Simulation summary

In4Al2B2SbAs7 in Amm2 was studied in MACE-MPA-0 (machine-learned potential), where its bulk elastic modulus equals 60 GPa.
rhombohedral GaInS3 in R-3 was studied in PET-MAD-S 1.6 (machine-learned potential), where its bulk elastic modulus equals 88 GPa.
Within SevenNet-0 (machine-learned potential), tetragonal Nb4NiSn in P4/mcc is found to have a bulk elastic modulus of 171 GPa.
Within PBEsol, cubic Li4Mg4As3P in P-43m is found to have a bulk elastic modulus of 51 GPa.
orthorhombic IrPtSi2 in Pmn2_1 was studied in PET-OMat-S (machine-learned potential), where its bulk elastic modulus equals 202 GPa.
orthorhombic RbAlHf2S5O in Amm2 was studied in SevenNet-l3i5+D3(BJ) (machine-learned potential), where its bulk elastic modulus equals 74 GPa.
Within SevenNet-l3i5 (machine-learned potential), rhombohedral Li2NbBiO6 in R-3 is found to have a bulk elastic modulus of 121 GPa.
Within GFN1-xTB (tight binding), cubic Zr4CuAuSe8 in F-43m is found to have a bulk elastic modulus of 72 GPa.